Computed values

[r²SCAN] ordered ZnS0.875Se0.125 (space group #115), In at the Zn position (site 3 of 4), 12.5% In: lattice constant a = 3.875 Å, lattice constant c = 22.49 Å, mean distance from the doped site to its 4 nearest neighbours = 2.662 Å, change in volume per atom = 5.812 %